First-principles data

crystal	system	theory	remark	change in the ferromagnetic slab's spin moment on coating [μB per molecule]
pristine (111) facet of Ni	ordered monolayer of the thiol C6H6S (R-SH → RS* + ½ H2, R = phenyl), molecules packed at 3.85 per nm², 2 to a cell	r²SCAN+rVV10 on rev-vdW-DF2 geometries	not checked against measurements; uncertain by about 0.2 μB; a ring has leant over, and binds through its carbons	-0.9
pristine (0001) facet of Co	ordered monolayer of the carboxylic acid C12H24O3 (R-COOH → RCOO* + ½ H2, R = 11-hydroxyundecyl), molecules packed at 3.81 per nm², 1 to a cell	r²SCAN+rVV10 on rev-vdW-DF2 geometries	not checked against measurements; uncertain by about 0.2 μB	0.4